Relaxed structures from a DFT study of Ar at the coincidence interface of Cu(111) with Ta-terminated trigonal Ta2N(0001)

They can include metastable forms and reference structures, such as a clean host or a free molecule. Learned potentials proposed many of the starting structures, and made any amorphous part.

A periodic cell (ArCu90N18Ta36), relaxed in r2SCAN with the first 31 atoms held:
145
Lattice="8.849 2.1896 0 -6.3207 6.5687 0 0 0 24.4581" pbc="T T T"
N 0.414 4.614 19.546
N 3.371 5.349 19.546
N 1.256 7.543 19.546
N -0.437 1.718 19.59
N 2.528 2.434 19.555
N 5.494 3.158 19.59
N -2.545 3.871 19.59
N -4.647 6.081 19.555
N -1.689 6.802 19.555
Ta 1.271 1.219 20.847
Ta 4.208 1.929 20.847
Ta -2.966 5.6 20.847
Ta 7.206 2.64 20.903
Ta -0.844 3.46 20.903
Ta 2.095 4.14 20.853
Ta 4.999 4.837 20.903
Ta 0.005 6.324 20.853
Ta 2.941 7.042 20.853
Cu 0.53 4.938 23.033
Cu 3.032 5.288 23.033
Cu -3.376 7.295 23.031
Cu 1.479 7.28 23.033
Cu 0.284 0.52 23.115
Cu 1.645 2.766 23.072
Cu 4.096 3.133 23.115
Cu -1.868 5.094 23.115
Cu -4.493 5.151 23.072
Cu -0.961 7.4 23.072
Cu -0.794 2.678 23.284
Cu 6.504 2.988 23.284
Cu 5.651 5.271 23.284
Cu 2.93 2.225 0.71
Cu -0.827 4.371 0.744
Cu 1.715 4.412 0.669
Cu 4.208 4.484 0.743
Cu -4.667 6.626 0.71
Cu -2.151 6.604 0.699
Cu 0.353 6.573 0.668
Cu 2.906 6.669 0.664
Cu 0.44 2.185 0.804
Cu 5.378 2.217 0.798
Cu 7.915 2.222 0.757
Cu -3.378 4.488 0.785
Cu -2.134 2.229 0.871
Cu 1.636 5.925 2.742
Cu -0.877 1.529 2.838
Cu 1.651 1.533 2.812
Cu 4.148 1.522 2.806
Cu -2.156 3.743 2.815
Cu 0.392 3.737 2.781
Cu 2.906 3.73 2.765
Cu 5.418 3.719 2.825
Cu -3.432 5.931 2.803
Cu -0.901 5.919 2.761
Cu 4.153 5.933 2.784
Cu 0.366 8.09 2.804
Cu 2.897 8.109 2.79
Cu -0.904 3.046 4.835
Cu 1.613 3.043 4.828
Cu 4.139 3.032 4.837
Cu -2.181 5.218 4.837
Cu 0.341 5.243 4.819
Cu 2.87 5.231 4.83
Cu 5.408 5.223 4.842
Cu 0.352 0.835 4.87
Cu 2.87 0.834 4.854
Cu 6.682 3.027 4.865
Cu -4.714 5.212 4.867
Cu -0.912 7.409 4.851
Cu 1.617 7.409 4.874
Cu 2.852 2.339 6.848
Cu 5.403 2.337 6.887
Cu -2.161 2.357 6.873
Cu 0.315 2.35 6.882
Cu -3.462 4.508 6.917
Cu -0.939 4.528 6.903
Cu 4.13 4.548 6.867
Cu 1.556 4.558 6.855
Cu -4.749 6.705 6.915
Cu -2.2 6.671 6.857
Cu 7.91 2.338 6.96
Cu 0.328 6.721 6.954
Cu 2.851 6.719 6.973
Cu 4.104 1.545 8.793
Cu 2.81 3.891 8.788
Cu 5.459 3.878 8.83
Cu 1.54 1.703 8.88
Cu -3.523 6.004 8.918
Cu -0.957 1.672 9.017
Cu -2.212 3.84 9.018
Cu 0.292 3.847 8.968
Cu -0.969 5.968 8.987
Cu 4.128 6.053 9.044
Cu 0.283 8.186 9.048
Cu 1.589 6.014 9.071
Cu 2.788 8.255 9.059
Cu 2.732 0.965 10.798
Ar 4.175 3.17 10.916
Cu 1.612 3.334 10.958
Cu 0.39 1.213 11.133
Cu -2.456 5.362 11.099
Cu -1.079 7.269 11.068
Cu 6.841 3.086 11.156
Cu -0.966 3.246 11.186
Cu 0.302 5.303 11.156
Cu 5.474 5.382 11.174
Cu -4.902 5.527 11.17
Cu 2.933 5.532 11.187
Cu 1.442 7.491 11.221
Ta -3.365 7.242 13.318
Ta 0.838 2.882 13.356
Ta 3.787 3.634 13.38
Ta 6.754 4.363 13.416
Ta -1.241 5.095 13.372
Ta 1.679 5.809 13.398
Ta 4.627 6.524 13.377
Ta -0.363 8.033 13.401
Ta 2.535 8.702 13.383
N -0.402 1.673 14.674
N 2.536 2.4 14.654
N 5.471 3.149 14.687
N -2.526 3.89 14.668
N 0.427 4.587 14.68
N 3.374 5.308 14.685
N -4.626 6.066 14.668
N -1.684 6.8 14.654
N 1.276 7.513 14.703
Ta 1.271 1.202 15.937
Ta 4.215 1.928 15.934
Ta -0.843 3.388 15.941
Ta -2.946 5.582 15.936
Ta -0.002 6.307 15.948
Ta 7.167 2.664 15.952
Ta 2.104 4.114 15.951
Ta 5.062 4.851 15.953
Ta 2.955 7.039 15.953
Ta 0.835 2.906 18.293
Ta 3.795 3.635 18.297
Ta 6.738 4.369 18.313
Ta -1.273 5.096 18.293
Ta 1.682 5.829 18.286
Ta 4.636 6.559 18.295
Ta -3.374 7.289 18.287
Ta -0.425 8.024 18.292
Ta 2.526 8.755 18.291

A periodic cell (ArCu91N18Ta36), relaxed in r2SCAN with the first 31 atoms held:
146
Lattice="8.849 2.1896 0 -6.3207 6.5687 0 0 0 24.4581" pbc="T T T"
N 0.414 4.614 19.546
N 3.371 5.349 19.546
N 1.256 7.543 19.546
N -0.437 1.718 19.59
N 2.528 2.434 19.555
N 5.494 3.158 19.59
N -2.545 3.871 19.59
N -4.647 6.081 19.555
N -1.689 6.802 19.555
Ta 1.271 1.219 20.847
Ta 4.208 1.929 20.847
Ta -2.966 5.6 20.847
Ta 7.206 2.64 20.903
Ta -0.844 3.46 20.903
Ta 2.095 4.14 20.853
Ta 4.999 4.837 20.903
Ta 0.005 6.324 20.853
Ta 2.941 7.042 20.853
Cu 0.53 4.938 23.033
Cu 3.032 5.288 23.033
Cu -3.376 7.295 23.031
Cu 1.479 7.28 23.033
Cu 0.284 0.52 23.115
Cu 1.645 2.766 23.072
Cu 4.096 3.133 23.115
Cu -1.868 5.094 23.115
Cu -4.493 5.151 23.072
Cu -0.961 7.4 23.072
Cu -0.794 2.678 23.284
Cu 6.504 2.988 23.284
Cu 5.651 5.271 23.284
Cu 1.737 4.367 0.648
Cu 2.925 6.625 0.645
Cu 2.953 2.184 0.695
Cu 7.92 2.176 0.734
Cu -0.811 4.333 0.723
Cu 4.228 4.442 0.732
Cu 0.371 6.531 0.656
Cu -4.657 6.591 0.673
Cu -2.132 6.569 0.685
Cu 0.453 2.139 0.774
Cu 5.398 2.174 0.794
Cu -3.362 4.455 0.766
Cu 6.725 4.38 0.853
Cu 0.426 3.666 2.737
Cu 2.949 3.653 2.742
Cu 1.681 5.846 2.708
Cu -3.434 5.886 2.735
Cu -0.866 5.854 2.728
Cu 2.917 8.018 2.724
Cu 4.183 1.448 2.8
Cu -0.862 1.451 2.79
Cu 1.673 1.47 2.761
Cu 5.454 3.642 2.815
Cu -2.13 3.679 2.775
Cu 4.198 5.851 2.754
Cu 0.397 8.014 2.8
Cu 0.379 0.672 4.744
Cu 0.422 5.146 4.748
Cu -2.217 5.186 4.701
Cu 2.885 0.762 4.811
Cu -0.861 2.938 4.761
Cu 1.67 2.949 4.77
Cu 4.205 2.926 4.831
Cu -4.69 5.077 4.785
Cu 2.942 5.109 4.802
Cu 5.484 5.112 4.825
Cu 1.657 7.282 4.85
Cu 6.73 2.929 4.87
Cu -0.868 7.304 4.855
Cu -1.021 4.571 6.578
Cu 0.432 2.052 6.672
Cu 2.925 2.24 6.837
Cu -3.43 4.354 6.842
Cu 1.66 4.401 6.849
Cu -4.703 6.48 6.784
Cu -2.056 2.249 6.924
Cu 5.469 2.221 6.918
Cu 7.948 2.157 6.929
Cu 4.238 4.412 6.861
Cu 2.904 6.54 6.934
Cu -2.197 6.642 6.854
Cu 0.363 6.572 6.952
Cu -0.119 3.561 8.288
Cu 1.643 1.333 8.706
Cu -3.466 5.742 8.801
Cu 4.179 1.443 8.905
Cu 3.214 3.665 8.874
Cu -0.895 1.404 9.003
Cu 5.553 3.645 8.976
Cu -0.972 5.776 8.967
Cu 1.625 5.946 9.005
Cu 2.842 8.069 9.022
Cu -2.306 3.623 9.078
Cu 4.108 5.878 9.078
Cu 0.298 7.995 9.103
Ar 1.157 3.549 10.053
Cu -3.482 7.107 10.674
Cu 0.528 1.027 11.129
Cu 4.689 2.757 11.076
Cu -2.482 5.013 11.133
Cu -4.942 5.274 11.127
Cu -1.126 7.055 11.095
Cu 7.002 2.944 11.197
Cu 5.348 5.03 11.187
Cu 1.497 7.287 11.215
Cu -1.059 3.068 11.301
Cu 2.995 5.191 11.3
Cu 0.239 5.235 11.403
Cu 2.493 2.601 11.593
Ta -3.365 7.278 13.29
Ta 5.926 1.474 13.37
Ta 0.793 2.943 13.44
Ta 6.718 4.36 13.429
Ta -1.275 5.117 13.425
Ta 4.639 6.546 13.398
Ta 2.513 8.715 13.384
Ta 3.8 3.686 13.451
Ta 1.689 5.851 13.468
N -0.427 1.681 14.687
N 2.529 2.406 14.682
N 5.481 3.144 14.707
N -2.535 3.894 14.705
N 0.409 4.632 14.729
N 3.376 5.37 14.731
N -4.624 6.092 14.668
N -1.698 6.831 14.674
N 1.253 7.553 14.716
Ta 1.263 1.215 15.951
Ta 4.207 1.942 15.954
Ta 7.161 2.68 15.969
Ta -0.849 3.406 15.972
Ta 2.102 4.132 15.97
Ta 5.054 4.867 15.976
Ta -2.957 5.603 15.954
Ta -0.009 6.329 15.969
Ta 2.95 7.061 15.97
Ta 5.893 1.46 18.303
Ta 8.846 2.191 18.305
Ta 0.835 2.91 18.3
Ta 3.793 3.641 18.304
Ta 6.738 4.374 18.328
Ta -1.274 5.101 18.302
Ta 1.681 5.834 18.294
Ta 4.636 6.563 18.305
Ta -3.375 7.292 18.295

A slab (ArCu91N18Ta36), relaxed in r2SCAN with the first 31 atoms held:
146
Lattice="8.849 2.1896 0 -6.3207 6.5687 0 0 0 35.14" pbc="T T F"
N -0.431 1.711 12.709
N 2.533 2.427 12.674
N 5.499 3.151 12.709
N -2.539 3.864 12.709
N 0.419 4.607 12.664
N 3.376 5.342 12.664
N -4.642 6.074 12.674
N -1.684 6.795 12.674
N 1.262 7.536 12.664
Ta 1.276 1.212 13.966
Ta 4.213 1.922 13.966
Ta 7.211 2.633 14.022
Ta -0.839 3.453 14.022
Ta 2.1 4.133 13.972
Ta 5.005 4.83 14.022
Ta -2.961 5.592 13.966
Ta 0.01 6.317 13.972
Ta 2.946 7.035 13.972
Cu 0.289 0.513 16.234
Cu 1.651 2.758 16.191
Cu 4.101 3.126 16.234
Cu 0.535 4.931 16.152
Cu -4.488 5.143 16.191
Cu -1.862 5.087 16.234
Cu 3.038 5.28 16.152
Cu -3.371 7.288 16.15
Cu 1.484 7.273 16.152
Cu -0.956 7.393 16.191
Cu -0.789 2.671 16.403
Cu 6.509 2.981 16.403
Cu 5.657 5.264 16.403
Ar 6.697 4.351 2.614
Ta 0.84 2.912 6.504
Ta 3.793 3.642 6.504
Ta 6.741 4.371 6.493
Ta -1.266 5.1 6.503
Ta 1.684 5.831 6.508
Ta 4.635 6.56 6.504
Ta -3.372 7.291 6.503
Ta -0.422 8.022 6.504
Ta 2.526 8.752 6.503
N -0.426 1.694 7.779
N 2.528 2.423 7.779
N 5.48 3.156 7.779
N -2.528 3.879 7.779
N 0.419 4.611 7.78
N 3.374 5.342 7.78
N -4.636 6.073 7.779
N -1.687 6.803 7.779
N 1.262 7.535 7.78
Ta 1.264 1.207 9.039
Ta 4.214 1.936 9.04
Ta 7.162 2.667 9.043
Ta -0.843 3.395 9.043
Ta 2.108 4.126 9.042
Ta 5.057 4.857 9.043
Ta -2.95 5.586 9.039
Ta -0.001 6.314 9.042
Ta 2.949 7.046 9.042
Ta 0.839 2.905 11.396
Ta 3.797 3.634 11.398
Ta 6.742 4.368 11.417
Ta -1.27 5.096 11.397
Ta 1.685 5.828 11.388
Ta 4.64 6.555 11.396
Ta -3.371 7.287 11.389
Ta -0.422 8.023 11.396
Ta 2.53 8.753 11.397
Cu 2.962 2.171 18.296
Cu 7.943 2.167 18.339
Cu -0.801 4.318 18.34
Cu 1.741 4.352 18.255
Cu 4.237 4.428 18.339
Cu 0.381 6.518 18.255
Cu -4.634 6.57 18.297
Cu -2.118 6.551 18.297
Cu 2.936 6.612 18.256
Cu 0.467 2.126 18.389
Cu 5.411 2.166 18.389
Cu -3.347 4.431 18.39
Cu 6.743 4.368 18.468
Cu 1.685 5.823 20.332
Cu -0.831 1.435 20.44
Cu 1.703 1.438 20.412
Cu 4.199 1.432 20.412
Cu -2.105 3.65 20.44
Cu 0.439 3.634 20.392
Cu 2.953 3.631 20.372
Cu 5.463 3.629 20.439
Cu -3.375 5.842 20.413
Cu -0.847 5.821 20.373
Cu 4.204 5.839 20.392
Cu 0.413 7.997 20.391
Cu 2.949 8.018 20.373
Cu 0.421 5.093 22.439
Cu 2.941 5.086 22.438
Cu 1.686 7.271 22.438
Cu 0.425 0.701 22.472
Cu -0.841 2.9 22.476
Cu 1.684 2.898 22.46
Cu 4.203 2.895 22.473
Cu 6.74 2.891 22.475
Cu -4.639 5.088 22.46
Cu -2.108 5.097 22.473
Cu 5.471 5.089 22.476
Cu -3.374 7.277 22.485
Cu -0.846 7.276 22.461
Cu 0.417 2.166 24.531
Cu 2.941 2.17 24.536
Cu 5.471 2.169 24.531
Cu 8.003 2.163 24.525
Cu -3.375 4.36 24.531
Cu -0.845 4.361 24.524
Cu 1.679 4.36 24.515
Cu 4.203 4.36 24.525
Cu 6.737 4.357 24.532
Cu -4.639 6.544 24.536
Cu 0.418 6.548 24.515
Cu 2.944 6.546 24.515
Cu -2.11 6.55 24.536
Cu -0.851 1.428 26.584
Cu 1.677 1.43 26.59
Cu 4.205 1.433 26.59
Cu -2.112 3.622 26.584
Cu 0.414 3.621 26.581
Cu 2.938 3.622 26.584
Cu 5.467 3.623 26.584
Cu -3.377 5.81 26.591
Cu -0.848 5.812 26.583
Cu 1.677 5.811 26.577
Cu 4.205 5.812 26.582
Cu 0.414 8 26.582
Cu 2.942 7.997 26.584
Cu 0.412 0.698 28.628
Cu -0.851 2.888 28.624
Cu 1.676 2.888 28.627
Cu 4.205 2.89 28.627
Cu 6.733 2.889 28.624
Cu -4.643 5.077 28.628
Cu -2.113 5.079 28.627
Cu 0.415 5.078 28.623
Cu 2.941 5.079 28.624
Cu 5.47 5.079 28.625
Cu -3.379 7.268 28.632
Cu -0.849 7.268 28.626
Cu 1.678 7.267 28.624

A slab (ArCu91N18Ta36), relaxed in r2SCAN with the first 31 atoms held:
146
Lattice="8.849 2.1896 0 -6.3207 6.5687 0 0 0 35.14" pbc="T T F"
N -0.431 1.711 12.709
N 2.533 2.427 12.674
N 5.499 3.151 12.709
N -2.539 3.864 12.709
N 0.419 4.607 12.664
N 3.376 5.342 12.664
N -4.642 6.074 12.674
N -1.684 6.795 12.674
N 1.262 7.536 12.664
Ta 1.276 1.212 13.966
Ta 4.213 1.922 13.966
Ta 7.211 2.633 14.022
Ta -0.839 3.453 14.022
Ta 2.1 4.133 13.972
Ta 5.005 4.83 14.022
Ta -2.961 5.592 13.966
Ta 0.01 6.317 13.972
Ta 2.946 7.035 13.972
Cu 0.289 0.513 16.234
Cu 1.651 2.758 16.191
Cu 4.101 3.126 16.234
Cu 0.535 4.931 16.152
Cu -4.488 5.143 16.191
Cu -1.862 5.087 16.234
Cu 3.038 5.28 16.152
Cu -3.371 7.288 16.15
Cu 1.484 7.273 16.152
Cu -0.956 7.393 16.191
Cu -0.789 2.671 16.403
Cu 6.509 2.981 16.403
Cu 5.657 5.264 16.403
Ta 0.84 2.912 6.503
Ta 3.793 3.642 6.503
Ta 6.741 4.371 6.499
Ta -1.265 5.1 6.503
Ta 1.685 5.831 6.508
Ta 4.635 6.56 6.503
Ta -3.372 7.291 6.502
Ta -0.421 8.022 6.503
Ta 2.526 8.752 6.503
N -0.424 1.694 7.779
N 2.528 2.423 7.778
N 5.479 3.155 7.779
N -2.528 3.881 7.779
N 0.419 4.611 7.78
N 3.374 5.342 7.78
N -4.635 6.073 7.779
N -1.686 6.803 7.779
N 1.263 7.535 7.78
Ta 1.264 1.207 9.039
Ta 4.214 1.937 9.039
Ta 7.162 2.666 9.043
Ta -0.843 3.395 9.043
Ta 2.108 4.126 9.042
Ta 5.057 4.857 9.043
Ta -2.95 5.586 9.039
Ta -0.001 6.314 9.042
Ta 2.949 7.046 9.042
Ta 0.839 2.905 11.396
Ta 3.797 3.634 11.398
Ta 6.742 4.368 11.417
Ta -1.27 5.096 11.397
Ta 1.685 5.828 11.387
Ta 4.64 6.555 11.396
Ta -3.371 7.287 11.389
Ta -0.422 8.023 11.396
Ta 2.53 8.753 11.397
Cu 2.962 2.17 18.296
Cu 7.943 2.167 18.339
Cu -0.801 4.317 18.339
Cu 1.741 4.351 18.255
Cu 4.237 4.427 18.339
Cu 0.381 6.517 18.255
Cu -4.634 6.569 18.297
Cu -2.119 6.55 18.297
Cu 2.936 6.611 18.257
Cu 0.467 2.125 18.389
Cu 5.411 2.165 18.389
Cu -3.348 4.431 18.39
Cu 6.743 4.367 18.468
Cu 1.685 5.822 20.332
Cu -0.831 1.434 20.439
Cu 1.703 1.437 20.412
Cu 4.199 1.431 20.412
Cu -2.105 3.649 20.44
Cu 0.438 3.633 20.392
Cu 2.952 3.63 20.372
Cu 5.463 3.628 20.439
Cu -3.375 5.841 20.413
Cu -0.847 5.82 20.373
Cu 4.204 5.838 20.392
Cu 0.413 7.996 20.391
Cu 2.949 8.017 20.373
Cu 0.42 5.091 22.439
Cu 2.941 5.085 22.438
Cu 1.685 7.27 22.437
Cu 0.425 0.7 22.472
Cu -0.841 2.899 22.476
Cu 1.684 2.897 22.46
Cu 4.202 2.893 22.473
Cu 6.74 2.89 22.475
Cu -4.639 5.087 22.46
Cu -2.109 5.095 22.473
Cu 5.471 5.088 22.476
Cu -3.374 7.276 22.484
Cu -0.847 7.274 22.461
Cu 0.417 2.164 24.531
Cu 2.941 2.168 24.536
Cu 5.47 2.167 24.531
Cu 8.002 2.161 24.525
Cu -3.376 4.358 24.531
Cu -0.845 4.36 24.524
Cu 1.678 4.358 24.515
Cu 4.203 4.358 24.524
Cu 6.736 4.356 24.533
Cu -4.64 6.543 24.536
Cu -2.11 6.549 24.536
Cu 0.417 6.546 24.514
Cu 2.944 6.544 24.514
Cu -0.851 1.426 26.584
Cu 1.677 1.428 26.59
Cu 4.205 1.43 26.59
Cu -2.113 3.62 26.585
Cu 0.414 3.619 26.582
Cu 2.938 3.62 26.584
Cu 5.466 3.621 26.584
Cu -3.378 5.808 26.591
Cu -0.848 5.81 26.583
Cu 1.677 5.809 26.576
Cu 4.204 5.81 26.582
Cu 0.413 7.997 26.581
Cu 2.942 7.995 26.584
Cu 0.412 0.694 28.627
Cu -0.851 2.886 28.625
Cu 1.676 2.886 28.627
Cu 4.204 2.888 28.628
Cu 6.732 2.885 28.623
Cu -4.644 5.075 28.628
Cu -2.114 5.077 28.627
Cu 0.414 5.076 28.623
Cu 2.94 5.076 28.624
Cu 5.468 5.077 28.624
Cu -3.379 7.265 28.632
Cu -0.85 7.266 28.626
Cu 1.677 7.264 28.624
Ar -1.009 2.632 32.252

A slab (ArCu91N18Ta36), relaxed in r2SCAN with the first 31 atoms held:
146
Lattice="8.849 2.1896 0 -6.3207 6.5687 0 0 0 35.14" pbc="T T F"
N -0.431 1.711 12.709
N 2.533 2.427 12.674
N 5.499 3.151 12.709
N -2.539 3.864 12.709
N 0.419 4.607 12.664
N 3.376 5.342 12.664
N -4.642 6.074 12.674
N -1.684 6.795 12.674
N 1.262 7.536 12.664
Ta 1.276 1.212 13.966
Ta 4.213 1.922 13.966
Ta 7.211 2.633 14.022
Ta -0.839 3.453 14.022
Ta 2.1 4.133 13.972
Ta 5.005 4.83 14.022
Ta -2.961 5.592 13.966
Ta 0.01 6.317 13.972
Ta 2.946 7.035 13.972
Cu 0.289 0.513 16.234
Cu 1.651 2.758 16.191
Cu 4.101 3.126 16.234
Cu 0.535 4.931 16.152
Cu -4.488 5.143 16.191
Cu -1.862 5.087 16.234
Cu 3.038 5.28 16.152
Cu -3.371 7.288 16.15
Cu 1.484 7.273 16.152
Cu -0.956 7.393 16.191
Cu -0.789 2.671 16.403
Cu 6.509 2.981 16.403
Cu 5.657 5.264 16.403
Ta 0.84 2.912 6.503
Ta 3.793 3.642 6.502
Ta 6.741 4.371 6.499
Ta -1.265 5.099 6.502
Ta 1.685 5.831 6.508
Ta 4.635 6.56 6.503
Ta -3.372 7.291 6.502
Ta -0.421 8.022 6.503
Ta 2.526 8.752 6.502
N -0.424 1.694 7.779
N 2.528 2.423 7.778
N 5.479 3.155 7.779
N -2.528 3.881 7.779
N 0.419 4.611 7.78
N 3.374 5.342 7.78
N -4.635 6.073 7.779
N -1.686 6.803 7.779
N 1.263 7.535 7.78
Ta 1.264 1.207 9.039
Ta 4.214 1.937 9.039
Ta 7.162 2.666 9.043
Ta -0.843 3.395 9.043
Ta 2.108 4.126 9.042
Ta 5.057 4.857 9.043
Ta -2.95 5.586 9.039
Ta -0.001 6.314 9.042
Ta 2.949 7.046 9.041
Ta 0.839 2.905 11.396
Ta 3.797 3.634 11.398
Ta 6.742 4.368 11.417
Ta -1.27 5.096 11.397
Ta 1.685 5.828 11.387
Ta 4.64 6.555 11.396
Ta -3.371 7.287 11.389
Ta -0.422 8.023 11.396
Ta 2.53 8.753 11.397
Cu 2.962 2.17 18.296
Cu 7.943 2.167 18.339
Cu -0.801 4.317 18.34
Cu 1.741 4.352 18.255
Cu 4.237 4.428 18.339
Cu 0.381 6.517 18.255
Cu -4.634 6.57 18.297
Cu -2.118 6.551 18.297
Cu 2.936 6.612 18.257
Cu 0.467 2.125 18.389
Cu 5.412 2.166 18.389
Cu -3.347 4.431 18.39
Cu 6.743 4.367 18.468
Cu 1.685 5.822 20.332
Cu -0.831 1.435 20.439
Cu 1.703 1.437 20.412
Cu 4.2 1.431 20.412
Cu -2.105 3.649 20.44
Cu 0.439 3.633 20.392
Cu 2.953 3.631 20.372
Cu 5.464 3.628 20.439
Cu -3.375 5.842 20.413
Cu -0.846 5.821 20.373
Cu 4.204 5.838 20.392
Cu 0.413 7.997 20.391
Cu 2.949 8.017 20.373
Cu 0.421 5.092 22.439
Cu 2.942 5.086 22.438
Cu 1.686 7.27 22.437
Cu 0.426 0.701 22.472
Cu -0.841 2.9 22.476
Cu 1.685 2.897 22.46
Cu 4.203 2.894 22.473
Cu 6.74 2.89 22.475
Cu -4.639 5.087 22.46
Cu -2.108 5.096 22.473
Cu 5.471 5.088 22.476
Cu -3.374 7.277 22.484
Cu -0.846 7.275 22.461
Cu 0.417 2.165 24.531
Cu 2.942 2.169 24.536
Cu 5.471 2.168 24.531
Cu 8.003 2.162 24.524
Cu -3.375 4.359 24.531
Cu -0.844 4.361 24.524
Cu 1.679 4.359 24.514
Cu 4.204 4.359 24.525
Cu 6.737 4.357 24.533
Cu -4.639 6.543 24.536
Cu -2.11 6.549 24.536
Cu 0.418 6.547 24.514
Cu 2.945 6.545 24.515
Cu -0.85 1.427 26.584
Cu 1.677 1.429 26.59
Cu 4.206 1.431 26.59
Cu -2.112 3.621 26.584
Cu 0.415 3.62 26.58
Cu 2.939 3.621 26.584
Cu 5.468 3.622 26.585
Cu -3.377 5.809 26.591
Cu -0.847 5.811 26.583
Cu 1.678 5.81 26.576
Cu 4.205 5.811 26.583
Cu 0.414 7.999 26.581
Cu 2.943 7.997 26.584
Cu 0.413 0.697 28.628
Cu -0.849 2.887 28.623
Cu 1.677 2.888 28.627
Cu 4.205 2.889 28.627
Cu 6.734 2.888 28.624
Cu -4.643 5.077 28.627
Cu -2.112 5.079 28.626
Cu 0.415 5.077 28.623
Cu 2.941 5.077 28.624
Cu 5.47 5.078 28.625
Cu -3.378 7.267 28.632
Cu -0.849 7.268 28.626
Cu 1.678 7.266 28.623
Ar -3.157 3.292 32.255

A slab (ArCu90N18Ta36), relaxed in r2SCAN with the first 31 atoms held:
145
Lattice="8.849 2.1896 0 -6.3207 6.5687 0 0 0 35.14" pbc="T T F"
N -0.431 1.711 12.709
N 2.533 2.427 12.674
N 5.499 3.151 12.709
N -2.539 3.864 12.709
N 0.419 4.607 12.664
N 3.376 5.342 12.664
N -4.642 6.074 12.674
N -1.684 6.795 12.674
N 1.262 7.536 12.664
Ta 1.276 1.212 13.966
Ta 4.213 1.922 13.966
Ta 7.211 2.633 14.022
Ta -0.839 3.453 14.022
Ta 2.1 4.133 13.972
Ta 5.005 4.83 14.022
Ta -2.961 5.592 13.966
Ta 0.01 6.317 13.972
Ta 2.946 7.035 13.972
Cu 0.289 0.513 16.234
Cu 1.651 2.758 16.191
Cu 4.101 3.126 16.234
Cu 0.535 4.931 16.152
Cu -4.488 5.143 16.191
Cu -1.862 5.087 16.234
Cu 3.038 5.28 16.152
Cu -3.371 7.288 16.15
Cu 1.484 7.273 16.152
Cu -0.956 7.393 16.191
Cu -0.789 2.671 16.403
Cu 6.509 2.981 16.403
Cu 5.657 5.264 16.403
Ta 0.84 2.912 6.503
Ta 3.793 3.642 6.502
Ta 6.741 4.371 6.499
Ta -1.265 5.099 6.502
Ta 1.685 5.831 6.508
Ta 4.635 6.56 6.503
Ta -3.372 7.291 6.502
Ta -0.422 8.022 6.503
Ta 2.526 8.752 6.502
N -0.424 1.694 7.779
N 2.528 2.423 7.778
N 5.479 3.155 7.779
N -2.528 3.881 7.779
N 0.419 4.611 7.78
N 3.374 5.342 7.78
N -4.636 6.073 7.778
N -1.686 6.803 7.778
N 1.263 7.535 7.78
Ta 1.264 1.207 9.039
Ta 4.214 1.936 9.039
Ta 7.162 2.666 9.043
Ta -0.843 3.395 9.043
Ta 2.108 4.126 9.042
Ta 5.057 4.857 9.043
Ta -2.95 5.586 9.039
Ta -0.001 6.314 9.041
Ta 2.949 7.046 9.041
Ta 0.838 2.905 11.396
Ta 3.797 3.634 11.398
Ta 6.742 4.368 11.417
Ta -1.27 5.096 11.397
Ta 1.686 5.828 11.387
Ta 4.64 6.555 11.396
Ta -3.371 7.287 11.389
Ta -0.422 8.023 11.396
Ta 2.53 8.753 11.397
Cu 2.963 2.171 18.298
Cu 7.943 2.162 18.335
Cu -0.801 4.314 18.339
Cu 1.741 4.35 18.255
Cu 4.238 4.425 18.344
Cu -2.119 6.55 18.297
Cu 0.382 6.514 18.255
Cu -4.631 6.569 18.293
Cu 2.938 6.608 18.258
Cu 0.467 2.124 18.386
Cu 5.413 2.164 18.389
Cu -3.347 4.429 18.39
Cu 6.742 4.364 18.47
Cu 1.689 5.819 20.331
Cu -0.83 1.423 20.435
Cu 1.699 1.439 20.408
Cu 4.199 1.433 20.411
Cu -2.107 3.645 20.441
Cu 0.438 3.63 20.391
Cu 2.952 3.631 20.379
Cu 5.464 3.625 20.447
Cu -3.374 5.841 20.413
Cu -0.847 5.819 20.368
Cu 4.208 5.837 20.399
Cu 0.414 7.995 20.389
Cu 2.957 8.018 20.365
Cu 0.428 5.089 22.427
Cu 1.71 7.278 22.41
Cu 0.429 0.698 22.482
Cu -0.84 2.875 22.453
Cu 1.686 2.9 22.471
Cu 4.203 2.896 22.487
Cu 6.74 2.885 22.488
Cu -4.631 5.086 22.471
Cu -2.109 5.093 22.465
Cu 2.949 5.086 22.451
Cu 5.474 5.085 22.491
Cu -3.389 7.289 22.465
Cu -0.846 7.279 22.452
Cu 0.462 6.569 24.44
Cu 0.423 2.156 24.543
Cu 8.015 2.162 24.54
Cu -0.836 4.312 24.453
Cu 6.743 4.346 24.547
Cu 1.677 4.363 24.538
Cu 4.209 4.356 24.544
Cu 2.958 6.547 24.525
Cu -2.144 6.567 24.472
Cu 2.94 2.17 24.552
Cu 5.472 2.154 24.556
Cu -3.358 4.36 24.558
Cu -4.639 6.543 24.553
Cu 1.696 1.404 26.641
Cu -0.827 1.455 26.634
Cu 4.15 1.517 26.627
Cu -2.15 3.526 26.618
Cu 0.482 3.531 26.607
Cu 2.939 3.647 26.625
Cu 5.453 3.607 26.625
Cu -3.474 5.801 26.628
Cu 1.794 5.825 26.601
Cu 4.236 5.807 26.623
Cu 2.92 8.002 26.634
Cu 0.466 8.102 26.611
Ar -0.826 5.811 26.855
Cu 0.414 0.704 28.673
Cu -0.844 2.927 28.706
Cu 1.678 2.897 28.684
Cu 4.209 2.892 28.69
Cu 6.733 2.894 28.68
Cu -4.645 5.08 28.688
Cu 2.932 5.083 28.685
Cu 5.473 5.089 28.687
Cu -3.352 7.254 28.716
Cu 1.65 7.259 28.707
Cu -2.168 5.053 29.108
Cu 0.467 5.055 29.134
Cu -0.851 7.336 29.118
